First-principles data

We ran r2SCAN+rVV10 on triclinic C16H19IO3S in P-1 and found that its energy above hull is 161 meV/atom, its cohesive energy is 4.71 eV/atom, its density is 1.82 g/cm³ and its formation energy with spin-orbit coupling is -0.189 eV/atom.
When tetragonal TiRh2Pt in P4/mmm is calculated with r²SCAN, the wavelength (dip in reflectance) is 520 nm and the reflectance (dip in reflectance) is 63 %.
When tetragonal Ag2BiSbSe4 in I-4m2 is calculated with r²SCAN, the absorption of a small sphere in water (400 to 700 nm) is 13 μm²/μm³ and the absorption of a small sphere in water (700 to 1350 nm) is 3.4 μm²/μm³.
We ran r²SCAN on tetragonal La2ScAgO in P4/mmm and found that its resistivity times mean free path along worst axis is 22.0 ×10⁻¹⁶ Ω m² and its spin polarisation of current is -7 %.
When tetragonal Mn3Pt4Ga in I4/mmm is calculated with r²SCAN, the electrons per atom (filled shells, Ga 4p) is 2.5 and the band centre from the Fermi level (filled shells, Ga 4p) is -4.68 eV.
When PdCu5Al6 in Cmmm is calculated with r²SCAN, the unscreened plasma energy of free electrons is 5.42 eV, the least unscreened plasma energy over polarisations is 5.08 eV, the lowest plasmon is 16.49 eV, the plasmonic quality −ε1/ε2 at 633 nm is 0.34, the sunlight absorbed by an opaque piece is 30 % and the daylight through a 10 nm film is 13 %.
We ran r2SCAN+U+rVV10 shifted to the HSE06 gap on triclinic KCu2CrCl8 in P-1 and found that its theoretical onset above band gap is 0.12 eV, its onset of direct absorption at 10 per μm is 3.88 eV, its direct absorption at 589 nm is 0.00 per μm and its efficiency of an ideal solar cell 0.5 μm thick by direct absorption is 5.6 %.
We ran r²SCAN on CaPd2Zn2 in I4/mmm and found that its permittivity at 633 nm (ε1) is -13 and its permittivity at 633 nm (ε2) is 11.
We ran r²SCAN on tetragonal Ti2PdIn in P4/mmm and found that its nearest neighbours (Ti–Pd) is 2.77 Å and its nearest neighbours (In–In) is 2.91 Å.
We ran r²SCAN on tetragonal Ti2CuGa2 in P4/mbm and found that its absorption of a small sphere in water (400 to 700 nm) is 15 μm²/μm³ and its absorption of a small sphere in water (700 to 1350 nm) is 4.6 μm²/μm³.
When orthorhombic Ti3AlN in Cmcm is calculated with r²SCAN (remark: metallic, and in good metals electrons carry most of the heat), the bulk over shear modulus is 1.42, the longitudinal sound speed is 8.27 km/s, the transverse sound speed is 4.98 km/s, the mean sound speed is 5.51 km/s, the Debye temperature is 684 K and the minimum lattice thermal conductivity is 1.8 W/(m K).
When monoclinic NaLaScNbO6 in C2/m is calculated with r²SCAN, the formation energy is -3.3 eV/atom.